First-principles data

Task: estimate the HSE06 result for the (F_O + Mg_Hf) complex in baddeleyite-type hafnium oxide (charge 0, spin 1/2, on the O site with 3 Hf at a mean 2.08 Å, about C1 symmetry, nucleus: O with 2 Hf at 2.00 to 2.01 Å and 1 Mg at 2.13 Å, 2.72 Å from the atom with the most spin) (remark: this charge is never the stable one).
Answer: isotropic hyperfine parameter a for ¹⁷O -5.99 MHz, anisotropic ¹⁷O hyperfine coupling constant b (A∥ = a + 2b) -6.30 MHz, CQ(¹⁷O) 1.10 MHz, EFG asymmetry parameter η 0.41, local spin population from Voronoi analysis 0.035 electrons and PAW-sphere s spin population of the atom 0.001 electrons

Task: estimate the HSE06 result for the (La_Al + O_i) complex in alpha-alumina (R-3c, no. 167) (charge +1, spin 1/2, about C1 symmetry, nucleus: O with 3 Al at 1.81 to 1.93 Å and 1 La at 2.16 Å, 2.4 Å from the atom with the most spin).
Answer: isotropic hyperfine parameter a for ¹⁷O -4.35 MHz, anisotropic ¹⁷O hyperfine coupling constant b (A∥ = a + 2b) -3.89 MHz, CQ(¹⁷O) 3.32 MHz, EFG asymmetry parameter η 0.81, local spin population from Voronoi analysis 0.018 electrons and PAW-sphere s spin population of the atom 0.001 electrons

Task: estimate the HSE06 result for the (C_O + Y_Zr) complex in baddeleyite (zirconia) (charge +2, spin 1/2, on the O site with 3 Zr at a mean 2.09 Å, about C1 symmetry, nucleus: O with 4 Zr at 2.13 to 2.32 Å, 2.59 Å from the atom with the most spin).
Answer: isotropic hyperfine parameter a for ¹⁷O -7.79 MHz, anisotropic ¹⁷O hyperfine coupling constant b (A∥ = a + 2b) -2.26 MHz, CQ(¹⁷O) -1.07 MHz, EFG asymmetry parameter η 0.51, local spin population from Voronoi analysis 0.018 electrons and PAW-sphere s spin population of the atom 0.001 electrons